Computed values

FePd7 (Fm-3m), neutral interstitial N, supercell of 32 atoms, under iron-rich conditions
functional: r²SCAN
formation energy: 1.7 eV

RbTlBr3 (R-3), neutral Tl-site vacancy (site 1 of 2), 40-atom supercell, elemental reference states
functional: r²SCAN
formation energy: 2.1 eV

MgCoCuO4 (Imma), neutral O-site vacancy (3-fold site), 28-atom supercell, elemental reference states
functional: HSE06
remark: doubtful: it includes the strain energy of another functional's geometry
formation energy: 2.3 eV

SnPt2S4Se2 (P3m1), neutral S-site vacancy (site 3 of 4), 36-atom supercell, elemental reference states
functional: r²SCAN+D3(BJ)
formation energy: 1.9 eV

CaLa3Pt8 (R3m), neutral La on the Pt site (site 4 of 4), 48-atom supercell, elemental reference states
functional: r²SCAN
remark: doubtful
formation energy: 2.8 eV

Ba2YHfO6 (Fm-3m), neutral O-site vacancy, 40-atom supercell, elemental reference states
functional: vdW-DF2
remark: doubtful: it includes the strain energy of another functional's geometry
formation energy: 0.8 eV

Zr4O (Pm-3m), neutral Zr-site vacancy (14-fold site), supercell of 40 atoms, under oxygen-rich conditions
functional: HSE06
remark: doubtful: it includes the strain energy of another functional's geometry
formation energy: 1.5 eV

K2Li2HfSe4 (C2/m), neutral Li-site vacancy, 27-atom supercell, elemental reference states
functional: PET-MAD-S 1.6 (machine-learned potential)
formation energy: 2.5 eV

Hf4CuSi (P4/mcc), neutral Si-site vacancy, 24-atom supercell, elemental reference states
functional: HSE06
remark: doubtful: it includes the strain energy of another functional's geometry
formation energy: 3.6 eV

Mg2Sc3GaO8 (Cm), neutral Ga on the Sc site (site 1 of 3), 28-atom supercell, elemental reference states
functional: HSE06
remark: doubtful: it includes the strain energy of another functional's geometry
formation energy: 5.4 eV

ZrTi3CrC5 (R3m), neutral Zr-on-Cr antisite, 40-atom cell, from the pure elements
functional: SOGGA
remark: doubtful: it includes the strain energy of another functional's geometry
formation energy: -1.4 eV

GaAl4P2As3 (Imm2), neutral P-site vacancy (next to 4 Al), 30-atom supercell, elemental reference states
functional: HSE06
remark: doubtful: it includes the strain energy of another functional's geometry
formation energy: 4.7 eV

Zn3S2Te (Imm2), neutral Zn vacancy (next to 2 S and 2 Te), 30-atom cell, from the pure elements
functional: PET-OMat-S (machine-learned potential)
formation energy: 2.1 eV

Rb2NaNbOF5 (I4mm), neutral Rb vacancy, 30-atom cell, from the pure elements
functional: GGA-PBEsol
formation energy: 0.8 eV

Ti3GeO8 (P2), neutral O-site vacancy (site 3 of 4), 24-atom supercell, elemental reference states
functional: r²SCAN+D3(BJ)-ATM
remark: doubtful: it includes the strain energy of another functional's geometry
formation energy: 4.3 eV

Ba2CaYTe4 (P2/m), neutral Ca on the Y site, 32-atom supercell, elemental reference states
functional: GGA-PBEsol
formation energy: -0.5 eV